DFT results

GW (G0W0 from PBE) predicts that Ge2SbAsTe5 in P3m1 (remark: doubtful: the step to a band edge, which was taken from another method's bands, may not hold here) has a calculated band gap of 0.21 eV.
r2SCAN+rVV10 gives Nb2Co2CuAg in Pmma, No. 51 (+3% [100]/[010] shear strain) a total magnetic moment per atom of 0.67 μ_B/atom.
DFT (LDA) predicts that ordered MoSe1.25S0.75 in Cm, No. 8 (uniaxial strain ∥ [010]: +1%, transverse dimensions constant) has a hole conductivity effective mass (directional harmonic mean) of 0.872 m_e, an E(ε) − E(0) of 1.216 meV per atom and a stress along the uniaxial loading direction (positive for tension) of 2.051 GPa.
DFT-PBE predicts that RuCoIr2Si8 in P2/m, No. 10 (external pressure of 2.5 GPa) has a mean atomic volume of 14.6 Å^3/atom.